Simulation summary

Compound & Symmetry & Method & Remark & Theoretical band gap on the k-point mesh, which may exceed the true gap (0 if below 0.1 eV) [eV] \\
\hline
C$_4$Eu$_2$Li$_3$Nb & C2/c & PBE+U & - & 0.00 \\
As$_2$CdCr$_2$O$_{10}$ & Fddd & PBE+U & - & 0.00 \\
Y2ZnCrO6 & P21/c & PBE+U & - & 1.19 \\
Co$_2$Dy$_3$Si$_2$ & Pbcm & DFT-PBE & 4f levels left out & 0.00 \\
Al$_9$BaNi$_2$ & P6/mmm & DFT-PBE & - & 0.00 \\
BaCrF$_7$In & C2/c & DFT-r2SCAN & - & 1.32 \\
CoO$_6$YZn$_3$ & R3m & DFT-r2SCAN & - & 0.00 \\
NaCoAs3O9 & Cc & DFT-r2SCAN & - & 1.05 \\
O$_7$SeVZn$_2$ & P2$_1$ & PBE+U & - & 0.00 \\
Cr$_2$Ge$_2$MnO$_6$ & Pnnm & DFT-r2SCAN & - & 0.35 \\
CoMn$_2$O$_6$Re & P$\bar{1}$ & DFT-r2SCAN & - & 0.00 \\
Ni4Ta2O9 & P-3c1 & PBE+U & - & 3.67 \\